DFT results

## BeRbP (P63/mmc)
r2SCAN+rVV10 results
formation energy from the elements: -0.52 eV atom⁻¹

## Hg2AsCl2 (C2/m)
DFT-PBE results
ρ_calc: 6.59 g/cm^3
decomposition energy (negative if stable): 26 meV/atom
E_coh per atom: 1.68 eV atom⁻¹

## NbIrB (Pnma)
DFT-PBE results
formation energy from the elements: -0.59 eV atom⁻¹

## Sn3Cd5Rb2 (I4/mmm)
DFT (r2SCAN) results
total magnetic moment per atom: 0.00 μB/atom

## NiSc5Si2 (Cmcm)
DFT-PBE results
volume: 19.4 Å³/atom

## Y3UOs4 (Im-3m)
DFT (r2SCAN) results
total magnetic moment per atom: 0.00 μB/atom

## WFeO3 (Cmcm)
a learned potential, on a structure that the potential relaxed and DFT didn't results
volume after relaxation with a machine-learning interatomic potential instead of DFT: 9.92 Å³/atom
energy of formation ΔEf from a machine-learned interatomic potential at the geometry optimized with that potential rather than DFT: -1.464 eV atom⁻¹
ML-potential decomposition energy (negative if stable, structure relaxed by the potential and not by DFT): 390 meV/atom

## Ta2UC3 (P-3m1)
DFT (r2SCAN) results
formation energy from the elements: -0.63 eV atom⁻¹